First-principles data

compound; symmetry; case; functional; remark; result
amorphous In-Ga-Zn-O (In:Ga:Zn = 2:1:3); -; "O atom (bonded to 1 In, 1 Ga and 2 Zn; 2.54 Å from the defect) at an O vacancy holding two H (charge 0; as two H on metals; the missing O was bonded to 3 In and 1 Zn; nearest metals In at 2.0 Å, Zn at 2.3 Å, In at 2.5 Å, In at 2.5 Å and Zn at 2.6 Å)"; r2SCAN; "such values missed their lab check; a learned potential made the glass"; "¹⁷O quadrupole coupling constant (C_Q) 2.11 MHz; EFG asymmetry parameter η 0.14"
reaction Rh(C2H4)2(Cp)* → Rh(C2H4)2* + (Cp)* on Rh(111) precovered with 7.6 CO per nm²; -; simulation cell of 1.57 nm² in the surface plane; r2SCAN+rVV10//rev-vdW-DF2; "the same calculation in rev-vdW-DF2 missed its lab check on clean surfaces' barriers; the clean surface's value is doubtful; DFT didn't follow the whole path; the slab's lower magnetic state isn't used"; transition-state energy relative to that on the clean surface, both referenced to the gas phase -0.80 eV
Si36F8O68 model of FSG (SiOF) containing 7 atom % F; -; reaction Si-O + H2S → Si-SH + H-O of one molecule with one Si-O bond, product of attack on a representative 1.62 Å Si–O bond, attacked Si initially coordinated by 4 O, leaving O by 2 Si at 142° to that bond; r2SCAN+rVV10; the glass is a bond-switching model; "q_Bader(attacked Si) 3.13 e; partial charge (Bader) on the leaving O -1.49 e; Bader effective charge of the S atom originating from the molecule -0.66 e; q_Bader(transferred H) 0.65 e"
isolated Mo adatom at the A-type step (square microfacet) of Pd(111); -; -; transition-state theory on PBEsol; "the same calculation in r2SCAN+rVV10 missed its lab check on barriers; the adatom is metastable, as it's lower once it enters or rearranges the surface; functionals disagree on its spin; the prefactor is assumed, and may be tenfold off; only a scale, as the barrier is under 3 kT"; "k_terrace per path for hopping (T = 25 °C) 4.6e+11 s⁻¹; k_terrace per path for hopping (T = 100 °C) 7.3e+11 s⁻¹; k_terrace per path for hopping (T = 250 °C) 1.2e+12 s⁻¹; k_terrace per path for hopping (T = 400 °C) 1.6e+12 s⁻¹"
otherwise H-covered Ge(001)-2×1; -; "reaction SiH2Cl* + H* → SiH2* + HCl(g) (elimination from an adsorbed fragment; the group's Cl leaves with the other site's H) at neighbouring atoms of two dimers in one row (Ge-SiH2Cl and Ge-H), 2.56 nm² cell"; HSE06-D3(BJ)//r2SCAN+rVV10 with a ωB97M-V cluster correction; "not checked against measurements; the path ends above the lowest product, and the step's own rise may be far lower; the path's product lies well above the lowest"; ΔE‡_overall, largest rise from any state to a subsequent one, desorption step included 3.14 eV
Si2CN4; Aea2; interstitial W; HSE06; "a lower state may be missing; this method missed its lab check on levels"; "zero-phonon line for electron capture in charge state +1 3.82 eV; E_rel (e⁻ capture at q = +1) 1.32 eV; average phonon energy ⟨ħω⟩ for electron trapping at a defect of charge +1 63 meV; Huang–Rhys factor (lower bound) for electron capture in the +1 charge state 21.0; classical barrier for electron capture by multiphonon emission at a center of charge +1 1.19 eV; PL band maximum ħω_max for radiative capture of a CBM electron in charge state +1 2.50 eV"
vacancy-compensated Ho-doped Hf0.5Zr0.5O2 (monoclinic, P21/c) with 18.8% Ho on cation sites and 4.69% vacancies on O sites; -; stress-free, Hf13Zr13Ho6O61 SQS supercell, one configuration; HSE06 on r2SCAN+rVV10 geometries; "not checked against measurements; 4f levels left out"; computed bandgap energy (counting any defect levels) 5.21 eV
S at an O vacancy near the interface of a HfO2/SiO2 stack on Si(001); -; 0.1 Å into amorphous SiO2 from interface 1, the upper Si(001) face against SiO2; HSE06; "one site in one model; the defect moves or rebonds away from this site; this method missed its lab check"; isotropic hyperfine coupling constant A_iso of the 29Si nucleus with the most spin density, charge state +1 -553.6 MHz
fluorinated ZnO(10-10) (wurtzite) with F at 11.9 per nm²; -; I atom (bonded to 2 Zn of the surface) of reacted SiH2I2 (split into FH2ISi (with F from the slab, with no bond to the surface) and I (on Zn)), adsorption density 0.75 nm⁻²; r2SCAN on r2SCAN+rVV10 geometries; "the surface is metastable, as it has a lower form; other products may be lower"; "ground-state Bader charge of I -0.30 e; Bader charge on I in the core-hole state, including the charge of the hole 0.23 e; adsorbate Bader electron gain in the core-hole state (overstates charge transfer) 0.43"
clean (100) surface of copper; -; "Zn atom (in C2H5Zn; bonded to C, and to 4 Cu of the surface) of the adsorbed product of the step ZnEt2 → ZnEt* + Et*, adsorption density 0.99 nm⁻²"; RPBE ΔSCF on r2SCAN+rVV10 geometries; "its lab check passed, but had no case like this; its calibration, in a metal, may not carry over; the product may have lower forms"; EB(Zn 2p3/2) (EF = 0, calibrated to one experimental line) 1021.18 eV
reactant complex of the gas-phase ligand exchange MoH2(EtCp)2 + AlCl3 → MoH(EtCp)2Cl + AlHCl2; -; singlet state; PW6B95-D3(BJ)//ωB97X-D3(BJ); not checked against measurements; ΔH(298 K) relative to separated reactants -159.9 kJ/mol
Al2SiO5/GaN(0001) interface; -; "N atom (bonded to 3 Ga at 1.93 to 1.95 Å and 1 Ge at 2.03 Å; bonded to the added Ge; 1.6 Å into the GaN from the interface at the Ga face (0001) of GaN) at a Ga dangling bond (backed by three N) with Ge in place of the Ga (charge 0; 0.6 Å into the GaN from the interface at the Ga face (0001) of GaN) in a stack"; PBEsol ΔSCF on HSE06 geometries; "atoms' shifts narrowly missed their lab check; one small model of the interface"; "ΔEB(N 1s) relative to the same atom in the defect-free system 0.00 eV; initial-state N 1s binding energy shift relative to the same atom in the defect-free structure 0.15 eV; core-hole screening contribution to the N 1s shift with respect to the same atom in the absence of the defect -0.15 eV"